{"formula": "S", "sg": "P21/c", "case": "-2.4% [001] uniaxial strain", "xc": "HSE06+D3", "longest distance from S to its first shell of neighbours [Å]": 2.052, "mean transverse strain [%]": 0.414}
{"formula": "CsKS", "sg": "Pnma", "case": "lattice fixed to that of RbKS", "xc": "r2SCAN", "calculated smallest direct gap [eV]": 3.301}
{"formula": "C10H16N2Se2", "sg": "P-1", "case": "at 1 GPa", "xc": "r2SCAN+D3(BJ)", "remark": "doubtful", "mean electron mass [electron masses]": 2.33}
{"formula": "F3HLi4", "sg": "Pm-3m", "case": "-0.75% [111] uniaxial strain", "xc": "LDA", "hole mass (harmonic mean over directions) [m_e]": 1.820, "energy relative to the unstrained cell [meV/atom]": 0.421, "uniaxial stress, positive in tension [GPa]": -1.051}